Simulation summary

r2SCAN+rVV10 run on TcPbO4F in C2/m, #12 finished: atomic volume = 19.1 Å3/atom
r2SCAN+rVV10 run on Ag2PdBr4 in Cmce finished: 4d orbital population per Ag atom (occupied states) = 9.9, centroid of the occupied Ag 4d PDOS (E_VBM = 0) = -2.81 eV, 4d orbital population per Pd atom (occupied states) = 8.9, centroid of the occupied Pd 4d PDOS (E_VBM = 0) = -2.48 eV, 4p orbital population per Br atom (occupied states) = 5.4, centroid of the occupied Br 4p PDOS (E_VBM = 0) = -3.35 eV
r²SCAN run on Au2RuLa8 in C2/m, #12 finished: 5d orbital population per Au atom (occupied states) = 9.5, occupied Au 5d band center relative to the Fermi level = -4.90 eV
r2SCAN+U run on Ba2CeWO6 in P-1 finished: average net Bader charge per Ba atom = 1.58 e, average net Bader charge per Ce atom = 2.07 e, average net Bader charge per W atom = 2.87 e, average net Bader charge per O atom = -1.35 e